DFT results

Calculations on the (100) surface of AgZn2GaO4 [I-42m] (7.2 Å film) with GGA-PBEsol yield a surface energy σ of 1.2 J/m².
Calculations on Fe substituting for Mo in La2MoO6 [I41/acd] (1 in 4) with r²SCAN yield a cell spin magnetic moment of 2.001 μ_B and a largest local spin magnetic moment μ_spin of 1.405 μ_B.
With r²SCAN, we obtain for Ba3Sr3As4P2 [P-62m] a calculated largest E_g near the Fermi energy of 0.614 eV and a calculated HOMO-LUMO gap of 0.614 eV.
Calculations on the (10-10) surface of InRhU [P-62m] (d_slab = 12.3 Å) with HSE yield a work function of 3.3 eV.
With r²SCAN+D3(BJ), we obtain for the (1 0 0) surface of Ge3Si2C [I-4m2] (H-terminated 7.4 Å slab) an ionization potential of 4.1 eV.
With GGA-PBEsol, we obtain for AlCo2Si2 [P-3m1] a near-Fermi-level density of states (DOS, window half-width ≈ 0.4 eV) of 0.348 states/eV per atom.
With HSE, we obtain for the (1 0 0) surface of ScSeS [P-1] (d_slab = 11.2 Å) (remark: doubtful: the k-mesh, or the interpolation on it, may be too coarse) a calculated minimum direct band gap of 1.355 eV.
Calculations on a Ta-on-vanadium substitution (Ta_{V}) in Ni3VSe4 [P-43m] (1-in-4 replacement) with r²SCAN-L yield a near-Fermi-level density of states (DOS, window half-width ≈ 0.4 eV) of 0.874 states/eV per atom.
With HSE, we obtain for a (010) film of MgOsO4 (about 13 Å thick ({110} on the underlying tetragonal axes), with S for the outermost O) (remark: doubtful) a work function of 5.8 eV.
Calculations on the (1 0 0) surface of MnPrGe [P4/nmm] (d_slab = 8.0 Å) with PBEsol+DMFT yield a long-time d-shell moment in the paramagnet (maximum over sites) of 2.240 μ_B and a largest instantaneous d-shell magnetic moment of 2.790 μ_B.
Calculations on a neutral Ru-on-Ni antisite in BaNiRuGe2 [I-4m2] (25-atom cell) with HSE yield a near-Fermi-level density of states (DOS, window half-width ≈ 0.4 eV) of 0.294 states/eV per atom.
With HISS, we obtain for Li substituting for Cu (7-fold site) in SrCu3Ge2 [P63/mmc] (1 in 18) a near-Fermi-level density of states (DOS, window half-width ≈ 0.4 eV) of 0.320 states/eV per atom.
Calculations on W2NbZrN4 [P-6m2] with rMS-RPBEl yield a near-Fermi-level density of states (DOS, window half-width ≈ 0.2 eV) of 0.208 states/eV per atom.
With HSE06+D3(BJ), we obtain for a 2D form of SnV2ZrSe8 [C2] (thickness of 2 layers) (remark: doubtful: the cells may differ in a second way, such as a distortion that only some of them made, so their differences needn't come from the stated change) a calculated band gap of 0.7 eV.
With GGA-PBEsol, we obtain for SnGa2ZnSr [Imm2] a bulk modulus B of 54 GPa.
Calculations on a neutral Bi self-interstitial (Bi_{i}) in Bi3Zn2Ca2 [P-1] (28-atom host supercell) with r²SCAN+rVV10 yield a near-Fermi-level density of states (DOS, window half-width ≈ 0.4 eV) of 0.213 states/eV per atom.